First-principles data

With r2SCAN, we obtain for the (110) surface of Na2CdGeS4 (Pmn21) a surface energy σ of 0.25 J m-2.
With PBEsol, we obtain for a (010) slab of Ru5 Si3 (Pbam) a surface energy σ of 2.59 J m-2.
With r2SCAN, we obtain for a (011) slab of Ge2 Hg1 O5 (P$\bar{1}$) a surface energy σ of 0.72 J m-2.
With r2SCAN, we obtain for a (10$\bar{1}$) slab of tetraarsenic tetrasulfide (As$_{4}$S$_{4}$) (C2/c) a surface energy σ of 0.06 J m-2.
With r²SCAN+rVV10, we obtain for the (22-1) surface of Li3GdBr6 (C2) a surface energy σ of 0.25 J m-2.
Calculations on a (100) slab of La1 Mg3 Mn2 O8 (Amm2) with r2SCAN (remark: perhaps lowered by a distortion) yield a surface energy σ of 0.34 J m-2.
With r2SCAN, we obtain for the (310) surface of MgNi4Zn8 (I4/mmm) (no spin) a surface energy σ of 1.51 J m-2.
Calculations on a (110) slab of Mn1 Pd7 (Fm$\bar{3}$m) with r2SCAN yield a surface energy σ of 1.78 J m-2.
With r2SCAN, we obtain for the (100) surface of AgCd8In15Br32 (Cm) a surface energy σ of 0.10 J m-2.
Calculations on a (11$\bar{2}$0) slab of 1:2 ordered perovskite barium calcium niobate with r2SCAN yield a surface energy σ of 1.07 J m-2.
With r²SCAN+rVV10, we obtain for a (110) slab of Hf2 Se3 (Cc) a surface energy σ of 0.89 J m-2.
Calculations on a (02$\bar{2}$1) slab of Ru4 Si1 V3 (R$\bar{3}$m) with r2SCAN yield a surface energy σ of 2.70 J m-2.
With r2SCAN, we obtain for a (100) slab of Al3 Cu1 Sm1 (I4mm) a surface energy σ of 1.46 J m-2.
Calculations on a (001) slab of Cr1 Te4 Zr1 (P2/m) with r²SCAN+rVV10 yield a surface energy σ of 0.20 J m-2.
Calculations on a (112) slab of Al1 La1 Si1 (I4$_{1}$md) with r2SCAN yield a surface energy σ of 1.04 J m-2.
With r2SCAN, we obtain for the (331) surface of LiZrCu4 (F-43m) a surface energy σ of 1.68 J m-2.
With r2SCAN, we obtain for a (210) slab of Si2 Y3 (P4/mbm) a surface energy σ of 1.32 J m-2.
Calculations on the (10-10) surface of Cu6Ge (R-3m) with r2SCAN yield a surface energy σ of 1.41 J m-2.
Calculations on the (110) surface of DyNiSi2 (Cmcm) (no spin) with r2SCAN yield a surface energy σ of 1.58 J m-2.
Calculations on a (111) slab of N1 O16 P3 Sb4 (Cm) with r²SCAN+rVV10 yield a surface energy σ of 0.50 J m-2.
Calculations on the (0001) surface of BN (P63/mmc) with r²SCAN+rVV10 yield a surface energy σ of 0.16 J m-2.
With r²SCAN+rVV10, we obtain for the (221) surface of RbSn3Te4 (Cmmm) a surface energy σ of 0.25 J m-2.
With r2SCAN, we obtain for a (010) slab of Cu2 Ge1 Se1 Te2 (Imm2) a surface energy σ of 0.30 J m-2.
Calculations on a (11$\bar{1}$) slab of Ga3 Mg2 Pd1 (Cm) with r2SCAN yield a surface energy σ of 1.02 J m-2.